vdW-DF2 run on O₃ on clean NiSi(010) (Pnma setting, b the shortest axis), coverage 0.89 per nm², reacted: split into O (on Si) and 2 × O (on Ni and Si), 2 O-O bonds opened (remark: not checked against measurements; the thin slab distorts; the surface is metastable, as it has a lower form; other products may be lower) finished: reactive adsorption energy relative to the gas-phase molecule (negative = exothermic) = -11.75 eV
r2SCAN+rVV10 run on SiH4 adsorbed on Ru(0001), with a quarter layer of O in hcp hollows (2×2), coverage 0.99 per nm², reacted: split into SiH2 (on Ru) and 2 × H (on Ru), 2 Si-H bonds opened (remark: not checked against measurements) finished: reactive adsorption energy relative to the gas-phase molecule (negative = exothermic) = -2.55 eV